When Al on Sn's site in chalcopyrite CdSnP2 in I-42d is calculated with r²SCAN+rVV10 with HSE06 band edges, the (0/−) defect level above the top of the valence band is 0.03 eV and the (0/−) defect level below the bottom of the conduction band is 1.17 eV.